Calculated properties

When CaLa2CoBi in Imma (-1% biaxial strain in the (001) plane) is calculated with DFT (PBEsol), the volume is 27.9 Å³ per atom.
When CdMg7S5Se3 in P3m1 is calculated with SevenNet-0 (machine-learned potential) (remark: without LO-TO splitting), the highest zone-center phonon frequency is 345 cm⁻¹.
When ScCoZn in Imma is calculated with AM05, the density of states within about 0.2 eV of the Fermi level is 0.708 states/eV per atom.
We ran DFT (PBEsol) on Ba2SrFeO6 in I4/m and found that its lattice constant a is 5.901 Å, its lattice constant c is 8.395 Å, its density is 5.841 g/cm³ and its mean distance to the nearest neighbour is 2.087 Å.
We ran SevenNet-l3i5 (machine-learned potential) on VCr2MgB4 in Pmmm and found that its bulk modulus is 154 GPa.
We ran DFT (PBEsol) on BaCu2Se2 in Pnma (+2.4% (001) biaxial strain) and found that its hole mass (harmonic mean over directions) is 0.273 m_e, its energy relative to the unstrained cell is 8.115 meV/atom and its mean in-plane stress, positive in tension is 2.492 GPa.
When ZrNbPd12Sb2 in I4/mmm is calculated with DFT (r2SCAN), the density of states within about 0.4 eV of the Fermi level is 0.462 states/eV per atom, the shear modulus (Hill average) is 61.74 GPa, the Young's modulus (Hill average) is 165.8 GPa, the elastic constant C11 is 226.3 GPa, the elastic constant C12 is 146.9 GPa and the elastic constant C13 is 145.7 GPa.
We ran optB86b-vdW on Sc2RuPd in Fm-3m and found that its elastic constant C44 is 56.49 GPa, its Poisson's ratio (Hill average) is 0.329, its longitudinal speed of sound in a polycrystal is 5.375 km/s, its transverse speed of sound in a polycrystal is 2.716 km/s and its elastic Debye temperature is 354.2 K.
We ran DFT (r2SCAN) on LiAg2F4 in Fd-3m and found that its density of states within about 0.4 eV of the Fermi level is 1.415 states/eV per atom.
We ran HSE06+D3 on C12H18Cd2Cl4N6Te2 in P-1 (remark: doubtful) and found that its mean electron effective mass is 4.71 electron masses.
When Sr2RuZnO6 in I4/m is calculated with HISS, the bulk modulus is 157 GPa.
We ran DFT (PBEsol) on BaAu2SiS3Se in C2 (C2 configuration, 50% heteroatomic pairs) and found that its volume is 24.3 Å³ per atom.